Computed values

| Crystal | Space group | System | Functional | Remark | Result |
|---|---|---|---|---|---|
| diamond cubic Si | - | boron interstitial, defect charge of +1 | HSE | from a small supercell, whose images affect the defect strongly | nearest-neighbor B–Si distance 2.01 angstrom; B–Si stretching force constant for the nearest Si atom 8.8 eV/Å²; distance between B and its 2nd closest neighboring Si atom 2.09 angstrom; bond-stretching force constant between boron and its 2nd closest silicon atom 6.4 eV/Å²; interatomic distance r(B–Si) to the 3rd through 5th closest Si atoms 2.25 angstrom; B–Si bond-stretching force constant k (3rd–5th closest Si atoms) 2.3 eV/Å² |
| aqueous conversion of [NbO(H3SiO4)(OH)3(H2O)]⁻ (distorted octahedral, singlet, ligand bound by 1 O, protonated at O ×3) to [NbO(H3SiO4)(OH)3]⁻ (trigonal bipyramidal, singlet, ligand bound by 1 O, protonated at O ×3) | - | balanced by liquid water; ligand, in any protonation state: silicate | ωB97M-V/SMD//B3LYP-D4 with no outer waters | not checked against measurements | standard Gibbs free energy change at 25 °C -5.4 kJ mol⁻¹ |
| rutile (TiO2) | - | hydrogen interstitial | DD-RSH-CAM | - | nearest-neighbor H-O distance (charge state +1) 0.97 angstrom; nearest-neighbor H-O distance (charge state 0) 0.96 angstrom |
| Sc(cyclo[CCHCHCHCH]) adsorbed on Al/Sc-terminated Al3Sc(111) | - | - | rev-vdW-DF2 | - | d_min(Sc–Al), adsorbate Sc to surface Al 2.70 angstrom; shortest Sc_ads–Sc_surf distance 3.37 angstrom; d_min(C–Al), adsorbate C to surface Al 2.15 angstrom; d_min(C–Sc), adsorbate C to surface Sc 2.48 angstrom; d_min(H–Sc), adsorbate H to surface Sc 2.23 angstrom; longest Sc-C bond length in the adsorbate 2.49 angstrom |
| rutile TiO2 supercell (12 formula units) containing 1 oxygen vacancy and 1 Ba substituting for Ti | - | lowest-energy configuration found, zero stress, space group P1 | DD-PBE0 on r2SCAN+rVV10 geometries | not checked against measurements; the rutile cell is probably only metastable; the rutile cell is partly reconstructed; the rutile cell can't hold a distortion that may lower it | calculated bandgap energy 3.6 eV |
| extra Mo atom in PSG with P:Si = 1:8 | - | EF = Eg/2 above the VBM | HSE06 on r2SCAN geometries | not checked against measurements; the glass is a bond-switching model; no lower charge was tried | most stable charge state 0.00 e |
| electron-impact fragmentation of SiF3O gas into the cation SiOF2⁺ and the atomic anion F⁻ | - | - | ωB97M-V//ωB97X-D3(BJ) | not checked against measurements | thermodynamic energy threshold E_thr at 0 K 12.40 eV |
| CrB-type NbB | Cmcm | - | rev-vdW-DF2 | - | closest B–B separation 1.882 angstrom; closest B-Nb contact 2.409 angstrom; closest Nb–Nb separation 2.924 angstrom |